{"compound": "antifluorite Na2S", "space_group": "Fm-3m", "method": "GGA-PBEsol", "polycrystalline longitudinal sound velocity [km/s]": 5.507, "aggregate shear-wave velocity V_S [km/s]": 3.167, "Θ_D (elastic) [K]": 369.3}
{"compound": "Cd2Te7Zn5", "space_group": "#160", "method": "r²SCAN", "a [Å]": 4.403, "lattice parameter c [Å]": 76.05, "theoretical density [g/cm^3]": 5.638, "mean nearest-neighbor separation [Å]": 2.670}
{"compound": "AlPtTa", "space_group": "#216", "system": "uniaxial [110] strain of -3.6%", "method": "SevenNet-0 (machine-learned potential)", "strain energy per atom [meV atom⁻¹]": 5.267, "uniaxial stress σ (positive in tension) [GPa]": -2.258}
{"compound": "AlAu2Cd", "space_group": "#123", "method": "GGA-PBEsol", "average volume per atom [Å³/atom]": 17}
{"compound": "CLaO", "space_group": "#12", "method": "SevenNet-l3i5 (machine-learned potential)", "average volume per atom [Å³/atom]": 17}
{"compound": "LiLuOS", "space_group": "P4/nmm", "method": "PET-MAD-S 1.6+D3(BJ) (machine-learned potential)", "elastic modulus C44 [GPa]": 18.43, "Poisson's ratio ν_H in the Hill approximation": 0.277, "polycrystalline longitudinal sound velocity [km/s]": 4.476, "aggregate shear-wave velocity V_S [km/s]": 2.487, "Θ_D (elastic) [K]": 336.8}
{"compound": "CsI3Mg", "space_group": "#194", "method": "DD-r2SCANH", "computed E_gap [eV]": 5.3, "experiment": "band gap = 4.8 eV (CsNiCl3 type, approximate value)"}
{"compound": "CaGe2MgP4", "space_group": "#82", "method": "GGA-PBEsol", "average volume per atom [Å³/atom]": 22}
{"compound": "AsNOTh2", "space_group": "#156", "system": "(0001) in-plane biaxial strain of +1%", "method": "PBE0", "computed E_gap [eV]": 2.3}
{"compound": "STe2Zn3", "space_group": "#156", "method": "GGA-PBEsol", "computed direct band gap [eV]": 0.372}
{"compound": "FH3Tl4", "space_group": "#139", "method": "r2SCAN+SOC", "density of states within about 0.2 eV of the Fermi energy [states/eV per atom]": 0.154}
{"compound": "BaLaZn4", "space_group": "#191", "method": "AM05", "formation energy from the elements [eV per atom]": -0.3}